{"compound": "Sr6As2PI3", "space_group": "C2/m", "method": "r2SCAN+rVV10", "E_form [eV per atom]": -1.70}
{"compound": "V5W4Al", "space_group": "P4/mmm", "method": "r2SCAN", "E_form [eV per atom]": -0.12}
{"compound": "orthorhombic ScPd6Al5", "space_group": "Cmmm", "method": "r2SCAN", "E_form [eV per atom]": -0.91}
{"compound": "monoclinic EuSnF7", "space_group": "P21/c", "method": "r2SCAN", "E_form [eV per atom]": -3.30}
{"compound": "cubic Tl2SeCl6", "space_group": "Fm-3m", "method": "r2SCAN+rVV10", "E_form [eV per atom]": -0.89}
{"compound": "orthorhombic Ag14ZnSn", "space_group": "Amm2", "method": "r2SCAN", "E_form [eV per atom]": 0.01}
{"compound": "hexagonal Fr2YbF6", "space_group": "P-62m", "method": "r2SCAN", "E_form [eV per atom]": -3.07}
{"compound": "hexagonal Hf6CoAl2", "space_group": "P-62m", "method": "r2SCAN", "E_form [eV per atom]": -0.33}